We ran DFT-r2SCAN on TaN (space group P$\bar{6}$m2) (structure type WC, [0001] tensile test at a constant 8 GPa confining pressure, otherwise relaxed, stress and strain zeroed after hydrostatic loading) and found that its distance between the Ta-N neighbours that the load stretches most (at 0% tensile strain) is 2.210 Å, its distance between the Ta-N neighbours that the load stretches most (at 1% tensile strain) is 2.217 Å, its distance between the Ta-N neighbours that the load stretches most (at 2.5% tensile strain) is 2.228 Å, its distance between the Ta-N neighbours that the load stretches most (at 5% tensile strain) is 2.247 Å, its distance between the Ta-N neighbours that the load stretches most (at 7.5% tensile strain) is 2.267 Å and its distance between the Ta-N neighbours that the load stretches most (at 10% tensile strain) is 2.288 Å.